Simulation summary

| compound | space group | system | method | shear modulus (at small strain) [GPa] |
|---|---|---|---|---|
| GaAs | F-43m, no. 216 | in shear on (111) along [-1-12], other stresses relaxed | DFT-r2SCAN | 39 |
| Si<sub>3</sub>N<sub>4</sub> | P6<sub>3</sub>/m, no. 176 | β-Si3N4-type structure, in shear on (01-10) along [2-1-10], other stresses relaxed | DFT-r2SCAN | 121 |
| Ga<sub>2</sub>O<sub>3</sub> | C2/m, no. 12 | β-gallia-type structure, axes b < c < a, β = 104°, in shear on (100) along [001], other stresses relaxed | DFT-r2SCAN | 85 |
| GaN | P6<sub>3</sub>mc, no. 186 | wurtzite structure, in shear on (11-22) along [-1-123], other stresses relaxed | DFT-r2SCAN | 128 |
| MgO | Fm-3m, no. 225 | in shear on (001) along [100], other stresses relaxed | DFT-r2SCAN | 159 |
| TiSi<sub>2</sub> | Fddd, no. 70 | C54 structure, axes b < a < c, in shear on (001) along [010], other stresses relaxed | DFT-r2SCAN | 120 |
| W | Im-3m, no. 229 | in shear on (110) along [1-11], other stresses relaxed | DFT-r2SCAN | 174 |
| Ge | Fd-3m | in shear on (001) along [110], other stresses relaxed | DFT-r2SCAN | 67 |
| Ta | Im-3m, no. 229 | in shear on (110) along [001], other stresses relaxed | DFT-r2SCAN | 73 |
| ZrB2 | P6/mmm | AlB2-type structure, in shear on (0001) along [1-100], other stresses relaxed | DFT-r2SCAN | 257 |